At the DFT (r2SCAN) level, La4Ag3Ga in P4/mmm shows a permittivity at 633 nm (ε1) of -4.8 and a permittivity at 633 nm (ε2) of 15.